Simulation summary

Task: estimate the HSE06 result for Hg2SSe3Zn2 in P3m1 (on the lattice of Cd2Hg2SSe3).
Answer: calculated band gap 0.60 eV

Q: What does HSE06 give for AlCs2H6Li in Fm-3m (on the lattice of Rb2LiAlH6)?
A: The calculated band gap is 3.52 eV.

Q: What does HSE06 give for Pt2Se5Te3Ti2 in Pm?
A: The calculated band gap is 0.00 eV.

Task: estimate the HLE17 result for MoSi2-type AlCr2 (at 2 GPa).
Answer: calculated band gap 0.00 eV

Task: estimate the PBEsol result for YZrNO2 in I212121 (at 4 GPa).
Answer: calculated band gap 2.22 eV

Task: estimate the M08-SO result for C14H24N2NiO15P4 in C2/c.
Answer: calculated band gap 6.62 eV

Task: estimate the HSE06+D3(BJ) result for ordered HfS1.5Te0.5 in P3m1.
Answer: calculated band gap 0.00 eV

Task: estimate the HSE06 result for Cs2RbIrO6 in Fm-3m.
Answer: calculated band gap 1.44 eV

Task: estimate the mBJ result for BaNaSbZn in F-43m.
Answer: calculated band gap 0.87 eV

Task: estimate the LDA result for AsIn3PSb in Pm (+2% biaxial strain in the (001) plane, other dimensions held).
Answer: calculated band gap 0.00 eV

Q: What does r²SCAN give for B2 ErZn (on the lattice of YZn)?
A: The calculated band gap is 0.00 eV.

Q: What does GW (G0W0 from r2SCAN) give for Rb2CdGeSe4 in I-4?
A: The calculated band gap is 3.01 eV.

Task: estimate the HSE06+D3(BJ) result for SiS2 (silicon disulfide) in Pa-3.
Answer: calculated band gap 0.00 eV

Task: estimate the PBEsol result for ordered Ga0.75Al0.25N in P3m1.
Answer: calculated band gap 2.27 eV
As measured, Ga0.75Al0.25N (alloy, amorphous) has an optical gap of 4.1 eV (film, from transmission cutoff near 300 nm, UV-visible transmission).

Q: What does PBEsol+DMFT give for Fe5Si7 in I4mm (-3% biaxial strain in the (001) plane, other dimensions held)?
A: The calculated band gap is 0.00 eV.

Q: What does HSE06 give for CrW2CN2 in I4/mmm?
A: The calculated band gap is 0.00 eV.